First-principles data

According to DFT (r2SCAN), SrNb$_4$O$_6$ in P4/mmm (absolute temperature 300 K) (remark: metallic, and in good metals electrons carry most of the heat; the lattice part leaves out scattering by electrons, so may be too high) has a κ$_{el}$ at room temperature from the Wiedemann–Franz relation of 19 W m⁻¹ K⁻¹, a lattice thermal conductivity (κ$_l$) along [100] of 6.9 W m⁻¹ K⁻¹, a κ$_{ph}$ ∥ b of 6.9 W m⁻¹ K⁻¹ and a phonon thermal conductivity parallel to c of 1.9 W m⁻¹ K⁻¹. According to DFT (r2SCAN), Mn$_3$Pd$_5$ in Cmmm (absolute temperature 300 K) (remark: metallic, and in good metals electrons carry most of the heat; the lattice part leaves out scattering by electrons, so may be too high) has a carrier thermal conductivity LσT at room temperature calculated with PBEsol of 81 W m⁻¹ K⁻¹, a κ$_L$ of 5.3 W m⁻¹ K⁻¹, a monoisotopic lattice thermal conductivity of 5.4 W m⁻¹ K⁻¹, a lattice thermal conductivity including grain-boundary scattering (100 nm grains) of 4.2 W m⁻¹ K⁻¹, a phonon thermal diffusivity D$_{ph}$ of 2.0 mm²/s, a heat capacity at constant volume (C$_v$) of 2.66 MJ/(m³ K) and an anharmonic phonon line width in % of frequency (heat-capacity-weighted average) of 1.5. At the DFT (r2SCAN) level, Pd7Se2 in P21/c (at 300 K) (remark: metallic, and in good metals electrons carry most of the heat; the lattice part leaves out scattering by electrons, so may be too high) shows a carrier thermal conductivity LσT at room temperature calculated with PBEsol of 8.8 W m⁻¹ K⁻¹, an a-axis lattice thermal conductivity of a single 100 nm grain of 0.75 W m⁻¹ K⁻¹, a lattice contribution to the thermal conductivity along b within one grain of size 100 nm of 0.88 W m⁻¹ K⁻¹ and a c-axis lattice thermal conductivity of a single 100 nm grain of 0.65 W m⁻¹ K⁻¹. At the r2SCAN+rVV10 level, Ta2Te3 in C2/m (at 300 K) (remark: metallic, and in good metals electrons carry most of the heat; the lattice part leaves out scattering by electrons, so may be too high) shows an electronic thermal conductivity at room temperature from the Wiedemann–Franz law (r2SCAN) of 3.4 W m⁻¹ K⁻¹, a κ$_L$ of 4.9 W m⁻¹ K⁻¹, a monoisotopic lattice thermal conductivity of 5.0 W m⁻¹ K⁻¹, a lattice thermal conductivity including grain-boundary scattering (100 nm grains) of 2.8 W m⁻¹ K⁻¹, a phonon thermal diffusivity D$_{ph}$ of 3.3 mm²/s, a heat capacity at constant volume (C$_v$) of 1.51 MJ/(m³ K) and an anharmonic phonon line width in % of frequency (heat-capacity-weighted average) of 0.98. At the DFT (r2SCAN) level, pentaniobium trisilicide in I4/mcm (absolute temperature 300 K) (remark: metallic, and in good metals electrons carry most of the heat; the lattice part leaves out scattering by electrons, so may be too high) shows a κ$_{el}$ at room temperature from the Wiedemann–Franz relation of 29 W m⁻¹ K⁻¹, a lattice thermal conductivity (κ$_l$) along [100] of 29 W m⁻¹ K⁻¹, a κ$_{ph}$ ∥ b of 29 W m⁻¹ K⁻¹ and a phonon thermal conductivity parallel to c of 27 W m⁻¹ K⁻¹. According to DFT (r2SCAN), awaruite (FeNi$_3$) (absolute temperature 300 K) (remark: metallic, and in good metals electrons carry most of the heat; the lattice part leaves out scattering by electrons, so may be too high) has a carrier thermal conductivity LσT at room temperature calculated with PBEsol of 370 W m⁻¹ K⁻¹, a κ$_L$ of 31 W m⁻¹ K⁻¹, a monoisotopic lattice thermal conductivity of 36 W m⁻¹ K⁻¹, a lattice thermal conductivity including grain-boundary scattering (100 nm grains) of 23 W m⁻¹ K⁻¹, a phonon thermal diffusivity D$_{ph}$ of 8.8 mm²/s, a heat capacity at constant volume (C$_v$) of 3.49 MJ/(m³ K) and an anharmonic phonon line width in % of frequency (heat-capacity-weighted average) of 0.50. At the DFT (r2SCAN) level, ordered Zr$_{0.25}$Ti$_{0.75}$N in Pm$\bar{3}$m (absolute temperature 300 K) (remark: metallic, and in good metals electrons carry most of the heat; the lattice part leaves out scattering by electrons, so may be too high) shows a κ$_{el}$ at room temperature from the Wiedemann–Franz relation of 33 W m⁻¹ K⁻¹, a κ$_L$ of 24 W m⁻¹ K⁻¹, a monoisotopic lattice thermal conductivity of 26 W m⁻¹ K⁻¹, a lattice thermal conductivity including grain-boundary scattering (100 nm grains) of 12 W m⁻¹ K⁻¹, a phonon thermal diffusivity D$_{ph}$ of 7.8 mm²/s, a heat capacity at constant volume (C$_v$) of 3.09 MJ/(m³ K) and an anharmonic phonon line width in % of frequency (heat-capacity-weighted average) of 1.7. According to DFT (r2SCAN), Ti$_3$NbN$_4$ in Pm$\bar{3}$m (absolute temperature 300 K) (remark: metallic, and in good metals electrons carry most of the heat; the lattice part leaves out scattering by electrons, so may be too high) has a κ$_{el}$ at room temperature from the Wiedemann–Franz relation of 28 W m⁻¹ K⁻¹, a κ$_L$ of 40 W m⁻¹ K⁻¹, a monoisotopic lattice thermal conductivity of 43 W m⁻¹ K⁻¹, a lattice thermal conductivity including grain-boundary scattering (100 nm grains) of 18 W m⁻¹ K⁻¹, a phonon thermal diffusivity D$_{ph}$ of 12 mm²/s, a heat capacity at constant volume (C$_v$) of 3.20 MJ/(m³ K) and an anharmonic phonon line width in % of frequency (heat-capacity-weighted average) of 0.83. According to DFT (r2SCAN), gupeiite (triiron silicide) (absolute temperature 300 K) (remark: metallic, and in good metals electrons carry most of the heat; the lattice part leaves out scattering by electrons, so may be too high) has a carrier thermal conductivity LσT at room temperature calculated with PBEsol of 28 W m⁻¹ K⁻¹, a κ$_L$ of 12 W m⁻¹ K⁻¹, a monoisotopic lattice thermal conductivity of 12 W m⁻¹ K⁻¹, a lattice thermal conductivity including grain-boundary scattering (100 nm grains) of 11 W m⁻¹ K⁻¹, a phonon thermal diffusivity D$_{ph}$ of 3.7 mm²/s, a heat capacity at constant volume (C$_v$) of 3.32 MJ/(m³ K) and an anharmonic phonon line width in % of frequency (heat-capacity-weighted average) of 1.7. As measured, it has a thermal conductivity of 17 W/(m K) (BiF3 type (D03)). At the DFT (r2SCAN) level, Ru2Al3 in I4/mmm (at 300 K) (remark: metallic, and in good metals electrons carry most of the heat; the lattice part leaves out scattering by electrons, so may be too high) shows a κ$_{el}$ at room temperature from the Wiedemann–Franz relation of 87 W m⁻¹ K⁻¹, a κ$_L$ of 16 W m⁻¹ K⁻¹, a monoisotopic lattice thermal conductivity of 17 W m⁻¹ K⁻¹, a lattice thermal conductivity including grain-boundary scattering (100 nm grains) of 9.5 W m⁻¹ K⁻¹, a phonon thermal diffusivity D$_{ph}$ of 6.2 mm²/s, a heat capacity at constant volume (C$_v$) of 2.66 MJ/(m³ K) and an anharmonic phonon line width in % of frequency (heat-capacity-weighted average) of 0.72. According to DFT (r2SCAN), Ti$_6$O in P$\bar{3}$1m (absolute temperature 300 K) (remark: metallic, and in good metals electrons carry most of the heat; the lattice part leaves out scattering by electrons, so may be too high) has a κ$_{el}$ at room temperature from the Wiedemann–Franz relation of 11 W m⁻¹ K⁻¹, a κ$_L$ of 15 W m⁻¹ K⁻¹, a monoisotopic lattice thermal conductivity of 16 W m⁻¹ K⁻¹, a lattice thermal conductivity including grain-boundary scattering (100 nm grains) of 11 W m⁻¹ K⁻¹, a phonon thermal diffusivity D$_{ph}$ of 6.3 mm²/s, a heat capacity at constant volume (C$_v$) of 2.38 MJ/(m³ K) and an anharmonic phonon line width in % of frequency (heat-capacity-weighted average) of 0.62. Experimentally, Ti6O (phase not stated) has a thermal conductivity of 4.39 W/(m K) (300 to 1100 K). According to DFT (r2SCAN), D019 Fe$_3$Ge (absolute temperature 300 K) (remark: metallic, and in good metals electrons carry most of the heat; the lattice part leaves out scattering by electrons, so may be too high) has a carrier thermal conductivity LσT at room temperature calculated with PBEsol of 39 W m⁻¹ K⁻¹, a κ$_L$ of 4.6 W m⁻¹ K⁻¹, a monoisotopic lattice thermal conductivity of 4.6 W m⁻¹ K⁻¹, a lattice thermal conductivity including grain-boundary scattering (100 nm grains) of 4.0 W m⁻¹ K⁻¹, a phonon thermal diffusivity D$_{ph}$ of 1.4 mm²/s, a heat capacity at constant volume (C$_v$) of 3.15 MJ/(m³ K) and an anharmonic phonon line width in % of frequency (heat-capacity-weighted average) of 1.9. According to DFT (r2SCAN), m-Ni$_4$B$_3$ (absolute temperature 300 K) (remark: metallic, and in good metals electrons carry most of the heat; the lattice part leaves out scattering by electrons, so may be too high) has a carrier thermal conductivity LσT at room temperature calculated with PBEsol of 22 W m⁻¹ K⁻¹, a lattice thermal conductivity (κ$_l$) along [100] of 8.2 W m⁻¹ K⁻¹, a κ$_{ph}$ ∥ b of 6.2 W m⁻¹ K⁻¹ and a phonon thermal conductivity parallel to c of 5.5 W m⁻¹ K⁻¹. According to DFT (r2SCAN), AlB2-type titanium diboride in P6/mmm (absolute temperature 300 K) (remark: metallic, and in good metals electrons carry most of the heat; the lattice part leaves out scattering by electrons, so may be too high) has a κ$_{el}$ at room temperature from the Wiedemann–Franz relation of 110 W m⁻¹ K⁻¹, a lattice thermal conductivity (κ$_l$) along [100] of 150 W m⁻¹ K⁻¹, a κ$_{ph}$ ∥ b of 150 W m⁻¹ K⁻¹ and a phonon thermal conductivity parallel to c of 120 W m⁻¹ K⁻¹. In experiments on it, the thermal conductivity is 64.4 W/(m K) (300 K) and the thermal conductivity is 65 W/(m K) (hexagonal). At the DFT (r2SCAN) level, eta2-CuAl in C2/m (at 300 K) (remark: metallic, and in good metals electrons carry most of the heat; the lattice part leaves out scattering by electrons, so may be too high) shows a κ$_{el}$ at room temperature from the Wiedemann–Franz relation of 150 W m⁻¹ K⁻¹, a lattice thermal conductivity (κ$_l$) along [100] of 4.4 W m⁻¹ K⁻¹, a κ$_{ph}$ ∥ b of 5.7 W m⁻¹ K⁻¹ and a phonon thermal conductivity parallel to c of 4.4 W m⁻¹ K⁻¹. At the DFT (r2SCAN) level, Fe$_5$SiB$_2$ in I4/mcm (absolute temperature 300 K) (remark: metallic, and in good metals electrons carry most of the heat; the lattice part leaves out scattering by electrons, so may be too high) shows a carrier thermal conductivity LσT at room temperature calculated with PBEsol of 11 W m⁻¹ K⁻¹, a κ$_L$ of 16 W m⁻¹ K⁻¹, a monoisotopic lattice thermal conductivity of 16 W m⁻¹ K⁻¹, a lattice thermal conductivity including grain-boundary scattering (100 nm grains) of 9.8 W m⁻¹ K⁻¹, a phonon thermal diffusivity D$_{ph}$ of 4.6 mm²/s, a heat capacity at constant volume (C$_v$) of 3.40 MJ/(m³ K) and an anharmonic phonon line width in % of frequency (heat-capacity-weighted average) of 0.57. According to DFT (r2SCAN), chromium tetraboride in Pnnm (absolute temperature 300 K) (remark: metallic, and in good metals electrons carry most of the heat; the lattice part leaves out scattering by electrons, so may be too high) has a κ$_{el}$ at room temperature from the Wiedemann–Franz relation of 47 W m⁻¹ K⁻¹, a κ$_L$ of 73 W m⁻¹ K⁻¹, a monoisotopic lattice thermal conductivity of 81 W m⁻¹ K⁻¹, a lattice thermal conductivity including grain-boundary scattering (100 nm grains) of 35 W m⁻¹ K⁻¹, a phonon thermal diffusivity D$_{ph}$ of 23 mm²/s, a heat capacity at constant volume (C$_v$) of 3.13 MJ/(m³ K) and an anharmonic phonon line width in % of frequency (heat-capacity-weighted average) of 0.27. According to DFT (r2SCAN), D023 MnPd$_3$ (absolute temperature 300 K) (remark: metallic, and in good metals electrons carry most of the heat; the lattice part leaves out scattering by electrons, so may be too high) has a carrier thermal conductivity LσT at room temperature calculated with PBEsol of 43 W m⁻¹ K⁻¹, a κ$_L$ of 5.1 W m⁻¹ K⁻¹, a monoisotopic lattice thermal conductivity of 5.2 W m⁻¹ K⁻¹, a lattice thermal conductivity including grain-boundary scattering (100 nm grains) of 4.1 W m⁻¹ K⁻¹, a phonon thermal diffusivity D$_{ph}$ of 1.9 mm²/s, a heat capacity at constant volume (C$_v$) of 2.67 MJ/(m³ K) and an anharmonic phonon line width in % of frequency (heat-capacity-weighted average) of 1.8. At the DFT (r2SCAN) level, 4H hexagonal metallic silver (absolute temperature 300 K) (remark: metallic, and in good metals electrons carry most of the heat; the lattice part leaves out scattering by electrons, so may be too high) shows a κ$_{el}$ at room temperature from the Wiedemann–Franz relation of 380 W m⁻¹ K⁻¹, a lattice thermal conductivity (κ$_l$) along [100] of 3.1 W m⁻¹ K⁻¹, a κ$_{ph}$ ∥ b of 3.1 W m⁻¹ K⁻¹ and a phonon thermal conductivity parallel to c of 2.6 W m⁻¹ K⁻¹. When Ag (Fm-3m) is measured, the thermal conductivity is 407 W/(m K) (293 K). When Ag (fcc, Fm-3m) is measured, the thermal conductivity is 4.29 W/(cm K) (298 K). According to DFT (r2SCAN), Ni$_3$Sn in P6$_3$/mmc (absolute temperature 300 K) (remark: metallic, and in good metals electrons carry most of the heat; the lattice part leaves out scattering by electrons, so may be too high) has a κ$_{el}$ at room temperature from the Wiedemann–Franz relation of 64 W m⁻¹ K⁻¹, a κ$_L$ of 6.7 W m⁻¹ K⁻¹, a monoisotopic lattice thermal conductivity of 6.9 W m⁻¹ K⁻¹, a lattice thermal conductivity including grain-boundary scattering (100 nm grains) of 5.1 W m⁻¹ K⁻¹, a phonon thermal diffusivity D$_{ph}$ of 2.2 mm²/s, a heat capacity at constant volume (C$_v$) of 3.10 MJ/(m³ K) and an anharmonic phonon line width in % of frequency (heat-capacity-weighted average) of 1.4. According to DFT (r2SCAN), titanium trialuminide in I4/mmm (absolute temperature 300 K) (remark: metallic, and in good metals electrons carry most of the heat; the lattice part leaves out scattering by electrons, so may be too high) has a κ$_{el}$ at room temperature from the Wiedemann–Franz relation of 53 W m⁻¹ K⁻¹, a lattice thermal conductivity (κ$_l$) along [100] of 34 W m⁻¹ K⁻¹, a κ$_{ph}$ ∥ b of 34 W m⁻¹ K⁻¹ and a phonon thermal conductivity parallel to c of 13 W m⁻¹ K⁻¹. At the DFT (r2SCAN) level, RuN2 in Pnnm (at 300 K) (remark: metallic, and in good metals electrons carry most of the heat; the lattice part leaves out scattering by electrons, so may be too high) shows a κ$_{el}$ at room temperature from the Wiedemann–Franz relation of 23 W m⁻¹ K⁻¹, a lattice thermal conductivity (κ$_l$) along [100] of 24 W m⁻¹ K⁻¹, a κ$_{ph}$ ∥ b of 41 W m⁻¹ K⁻¹ and a phonon thermal conductivity parallel to c of 25 W m⁻¹ K⁻¹. According to DFT (r2SCAN), IrSn$_2$ in Fm$\bar{3}$m (absolute temperature 300 K) (remark: metallic, and in good metals electrons carry most of the heat; the lattice part leaves out scattering by electrons, so may be too high) has a κ$_{el}$ at room temperature from the Wiedemann–Franz relation of 49 W m⁻¹ K⁻¹, a κ$_L$ of 6.7 W m⁻¹ K⁻¹, a monoisotopic lattice thermal conductivity of 6.8 W m⁻¹ K⁻¹, a lattice thermal conductivity including grain-boundary scattering (100 nm grains) of 5.0 W m⁻¹ K⁻¹, a phonon thermal diffusivity D$_{ph}$ of 3.6 mm²/s, a heat capacity at constant volume (C$_v$) of 1.87 MJ/(m³ K) and an anharmonic phonon line width in % of frequency (heat-capacity-weighted average) of 1.4. At the DFT (r2SCAN) level, β-MoGe2 in I4/mmm (at 300 K) (remark: metallic, and in good metals electrons carry most of the heat; the lattice part leaves out scattering by electrons, so may be too high) shows a κ$_{el}$ at room temperature from the Wiedemann–Franz relation of 27 W m⁻¹ K⁻¹, a κ$_L$ of 21 W m⁻¹ K⁻¹, a monoisotopic lattice thermal conductivity of 32 W m⁻¹ K⁻¹, a lattice thermal conductivity including grain-boundary scattering (100 nm grains) of 15 W m⁻¹ K⁻¹, a phonon thermal diffusivity D$_{ph}$ of 8.2 mm²/s, a heat capacity at constant volume (C$_v$) of 2.57 MJ/(m³ K) and an anharmonic phonon line width in % of frequency (heat-capacity-weighted average) of 0.36. According to DFT (r2SCAN), CaRh2B2 in Fddd (at 300 K) (remark: metallic, and in good metals electrons carry most of the heat; the lattice part leaves out scattering by electrons, so may be too high) has a κ$_{el}$ at room temperature from the Wiedemann–Franz relation of 19 W m⁻¹ K⁻¹, a κ$_L$ of 14 W m⁻¹ K⁻¹, a monoisotopic lattice thermal conductivity of 14 W m⁻¹ K⁻¹, a lattice thermal conductivity including grain-boundary scattering (100 nm grains) of 8.5 W m⁻¹ K⁻¹, a phonon thermal diffusivity D$_{ph}$ of 5.9 mm²/s, a heat capacity at constant volume (C$_v$) of 2.34 MJ/(m³ K) and an anharmonic phonon line width in % of frequency (heat-capacity-weighted average) of 1.1. According to DFT (r2SCAN), CrB-type niobium monoboride (absolute temperature 300 K) (remark: metallic, and in good metals electrons carry most of the heat; the lattice part leaves out scattering by electrons, so may be too high) has a κ$_{el}$ at room temperature from the Wiedemann–Franz relation of 76 W m⁻¹ K⁻¹, a lattice thermal conductivity (κ$_l$) along [100] of 290 W m⁻¹ K⁻¹, a κ$_{ph}$ ∥ b of 190 W m⁻¹ K⁻¹ and a phonon thermal conductivity parallel to c of 220 W m⁻¹ K⁻¹. As measured, it has a thermal conductivity of 15.6 W/(m K) (δ, CrB type). At the DFT (r2SCAN) level, epsilon1-tricopper germanide (absolute temperature 300 K) (remark: metallic, and in good metals electrons carry most of the heat; the lattice part leaves out scattering by electrons, so may be too high) shows a carrier thermal conductivity LσT at room temperature calculated with PBEsol of 99 W m⁻¹ K⁻¹, a κ$_L$ of 2.9 W m⁻¹ K⁻¹, a monoisotopic lattice thermal conductivity of 3.0 W m⁻¹ K⁻¹, a lattice thermal conductivity including grain-boundary scattering (100 nm grains) of 2.5 W m⁻¹ K⁻¹, a phonon thermal diffusivity D$_{ph}$ of 0.92 mm²/s, a heat capacity at constant volume (C$_v$) of 3.20 MJ/(m³ K) and an anharmonic phonon line width in % of frequency (heat-capacity-weighted average) of 3.8. At the DFT (r2SCAN) level, CrB-type tantalum monoboride (absolute temperature 300 K) (remark: metallic, and in good metals electrons carry most of the heat; the lattice part leaves out scattering by electrons, so may be too high) shows a κ$_{el}$ at room temperature from the Wiedemann–Franz relation of 81 W m⁻¹ K⁻¹, a κ$_L$ of 150 W m⁻¹ K⁻¹, a monoisotopic lattice thermal conductivity of 160 W m⁻¹ K⁻¹, a lattice thermal conductivity including grain-boundary scattering (100 nm grains) of 44 W m⁻¹ K⁻¹, a phonon thermal diffusivity D$_{ph}$ of 56 mm²/s, a heat capacity at constant volume (C$_v$) of 2.75 MJ/(m³ K) and an anharmonic phonon line width in % of frequency (heat-capacity-weighted average) of 0.20. At the r2SCAN+rVV10 level, NbSe3 in P21/m (at 300 K) (remark: metallic, and in good metals electrons carry most of the heat; the lattice part leaves out scattering by electrons, so may be too high) shows a carrier thermal conductivity LσT at room temperature calculated with PBEsol of 2.9 W m⁻¹ K⁻¹, a κ$_L$ of 4.1 W m⁻¹ K⁻¹, a monoisotopic lattice thermal conductivity of 4.1 W m⁻¹ K⁻¹, a lattice thermal conductivity including grain-boundary scattering (100 nm grains) of 2.5 W m⁻¹ K⁻¹, a phonon thermal diffusivity D$_{ph}$ of 2.3 mm²/s, a heat capacity at constant volume (C$_v$) of 1.79 MJ/(m³ K) and an anharmonic phonon line width in % of frequency (heat-capacity-weighted average) of 1.2. At the DFT (r2SCAN) level, η′-Cu$_6$Sn$_5$ (absolute temperature 300 K) (remark: metallic, and in good metals electrons carry most of the heat; the lattice part leaves out scattering by electrons, so may be too high) shows a carrier thermal conductivity LσT at room temperature calculated with PBEsol of 65 W m⁻¹ K⁻¹, a κ$_L$ of 1.5 W m⁻¹ K⁻¹, a monoisotopic lattice thermal conductivity of 1.5 W m⁻¹ K⁻¹, a lattice thermal conductivity including grain-boundary scattering (100 nm grains) of 1.2 W m⁻¹ K⁻¹, a phonon thermal diffusivity D$_{ph}$ of 0.66 mm²/s, a heat capacity at constant volume (C$_v$) of 2.27 MJ/(m³ K) and an anharmonic phonon line width in % of frequency (heat-capacity-weighted average) of 3.5. In the lab, Cu6Sn5 (NiAs type, P63/mmc) shows a thermal conductivity of 34.1 W/(m K). According to DFT (r2SCAN), Nb$_2$AlC MAX phase (absolute temperature 300 K) (remark: metallic, and in good metals electrons carry most of the heat; the lattice part leaves out scattering by electrons, so may be too high) has a κ$_{el}$ at room temperature from the Wiedemann–Franz relation of 45 W m⁻¹ K⁻¹, a lattice thermal conductivity (κ$_l$) along [100] of 50 W m⁻¹ K⁻¹, a κ$_{ph}$ ∥ b of 50 W m⁻¹ K⁻¹ and a phonon thermal conductivity parallel to c of 27 W m⁻¹ K⁻¹. In the lab, it shows a thermal conductivity of 10 W/(m K) (298 K, lattice part, Wiedemann-Franz electronic part subtracted) and a thermal conductivity of 20 W/(m K) (ceramic). At the DFT (r2SCAN) level, Mo2Ga2C in P63/mmc (at 300 K) (remark: metallic, and in good metals electrons carry most of the heat; the lattice part leaves out scattering by electrons, so may be too high) shows a κ$_{el}$ at room temperature from the Wiedemann–Franz relation of 27 W m⁻¹ K⁻¹, a κ$_L$ of 8.4 W m⁻¹ K⁻¹, a monoisotopic lattice thermal conductivity of 8.8 W m⁻¹ K⁻¹, a lattice thermal conductivity including grain-boundary scattering (100 nm grains) of 5.6 W m⁻¹ K⁻¹, a phonon thermal diffusivity D$_{ph}$ of 3.4 mm²/s, a heat capacity at constant volume (C$_v$) of 2.45 MJ/(m³ K) and an anharmonic phonon line width in % of frequency (heat-capacity-weighted average) of 1.2.